We ran LC-ωPBE-D3(BJ)/SMD//B3LYP-D4 on the aqueous reaction Si(OH)<sub>3</sub>-NHSiH<sub>3</sub> + HF<sub>2</sub>⁻ (Si–N scission, SiN_x cluster model) (2 further explicit waters, etchant at 1 mol/L, associative path) (remark: this method missed its lab check; the change with temperature is unreliable; ωB97M-V's Si-N barriers are far below those from measured etch rates) and found that its log10 of the pseudo-first-order Eyring rate constant per bond in s⁻¹ at 80 °C and 1 mol/L etchant is 3.5. When the N-Sr pair (N<sub>O</sub>–Sr<sub>La</sub>) in hexagonal lanthanum oxide (charge +3, at a 4-fold site of O, C1 but nearly Cs symmetry, local vibrational mode: the 2nd highest of 3, an asymmetric O-N-O stretch) is calculated with r2SCAN (remark: its lab check passed, but had no case like this), the change in harmonic vibrational frequency on ¹⁵N labelling of the ¹⁴N atom of the defect is -18.7 cm^-1. We ran r2SCAN on a Ga atom (bonded to 4 O; 3.71 Å from the defect) at an O vacancy (charge 0; the missing O was bonded to 3 Ga; nearest metals Ga at 1.3 Å, Ga at 1.8 Å, Ga at 2.9 Å, Zn at 3.4 Å and Ga at 3.5 Å) in a-GaZnO (Ga:Zn = 2:1) (remark: such values missed their lab check; a learned potential made the glass; includes a lasting rearrangement of the glass) and found that its ⁷¹Ga quadrupolar coupling constant C_Q is -16.0 MHz and its EFG asymmetry parameter η is 0.57. We ran r2SCAN+rVV10 with HSE06 band edges on Ir incorporated on the Cd sublattice in ordered Mg<sub>0.75</sub>Cd<sub>0.25</sub>Te in #215 (an ordered alloy) (remark: such peaks were too low in GaN) and found that its peak emission energy E<sub>em</sub> for electron capture at charge +1 (if radiative) is 1.57 eV. When Ti on Al's site in wurtzite AlN in P63mc (neutral, 1 unpaired electron, 1e20 defects/cm³, averaged over directions) is calculated with HSE06 (partly with r2SCAN force constants) + T-matrix and Boltzmann transport (remark: the same calculation in r2SCAN missed its lab check; leaves out scattering by the defect's spin or reorientation), the decrease in the lattice contribution to the thermal conductivity at 300 K is 52 % and the extra thermal resistivity at T = 300 K is 3.2 m K/kW. When a Zn atom (bonded to 4 O at 1.87 to 1.99 Å) in a-GaZnO (Ga:Zn = 1:1) (defect-free, quenched sample 6) is calculated with LAK on r2SCAN geometries (remark: such values missed their lab check; a learned potential made the glass), the ⁶⁷Zn quadrupolar coupling constant C_Q is -16.6 MHz. We ran transition-state theory on RPBE with r2SCAN+rVV10's prefactor on a Cl adatom on Mo(211) (remark: the same calculation in r2SCAN+rVV10 missed its lab check on barriers) and found that its hopping rate per path in the easiest direction at 25 °C is 1.8e+06 s⁻¹, its hopping rate per path in the easiest direction at 100 °C is 3.6e+07 s⁻¹, its hopping rate per path in the easiest direction at 250 °C is 1.1e+09 s⁻¹ and its hopping rate per path in the easiest direction at 400 °C is 7e+09 s⁻¹. We ran LDA on layered hexagonal AlN alloyed with Zn and Hf (16.7% and 16.7% of the cation sublattice, respectively), flat layers imposed (clamped to the wurtzite phase's (0001) plane at -3% biaxial strain, one quasi-random Al32Zn8Hf8N48 cell) (remark: not checked against measurements) and found that its lattice parameter a is 3.097 Å and its cell parameter c is 4.902 Å. When the gas-phase protolysis Ir(CH2CHCHCH2)Cp + CH3OH → Ir(CH2CHCHCH2)(CH3O) + CpH is calculated with ωB97M-V//ωB97X-D3(BJ) (remark: this method missed its lab check on transition metals' reaction enthalpies), the molar reaction enthalpy Δ<sub>r</sub>H at T = 298 K is 181.1 kJ mol⁻¹, the ΔG of reaction at 100 °C and 1 bar is 171.4 kJ mol⁻¹, the ΔG of reaction at 200 °C and 1 bar is 169.4 kJ mol⁻¹, the ΔG of reaction at 300 °C and 1 bar is 167.6 kJ mol⁻¹ and the ΔG of reaction at 400 °C and 1 bar is 165.8 kJ mol⁻¹. When a single chromium adatom at an A-type step, with its square microfacet, on Rh(111) is calculated with transition-state theory on RPBE with PBEsol's prefactor (remark: the same calculation in r2SCAN+rVV10 missed its lab check on barriers), the hop frequency per pathway on the terrace at 25 °C is 3.3e+10 s⁻¹ and the hop frequency per pathway on the terrace at 100 °C is 8.2e+10 s⁻¹. When the B-In pair (B<sub>Ga</sub>–In<sub>Ga</sub>) in wurtzite gallium nitride in #186 (charge +1, spin 1/2, about C1 symmetry, nucleus: N with 4 Ga at 1.95 Å, 2.98 Å from the atom with the most spin) is calculated with HSE06, the atomic p spin population ρ<sub>p</sub> (PAW sphere) is 0.032 electrons. We ran r2SCAN ΔSCF on r2SCAN+rVV10 geometries on a Si atom (bonded to H, and to 2 Si and 2 Ti of the surface) of intact adsorbed SiH3 on clean (001)-oriented C54 TiSi<sub>2</sub> surface (coverage 0.64 per nm²) (remark: not checked against measurements; the thin slab distorts; the surface is metastable, as it has a lower form) and found that its E<sub>B</sub>(Si 2p3/2) + Φ(adsorbate-free surface) − E<sub>B</sub>(Si 2p3/2 of Si bonded to 4 H in gas-phase SiH<sub>4</sub>) is -3.32 eV, its initial-state Si 2p3/2 binding energy shift (vs. Si bound to 4 H in gaseous SiH<sub>4</sub>, work function of the adsorbate-free surface added) is 0.37 eV and its final-state (FS) term of the Si 2p3/2 CLS (ref. Si bound to 4 H in SiH<sub>4</sub> gas, adsorbate-free surface WF added) is -3.69 eV.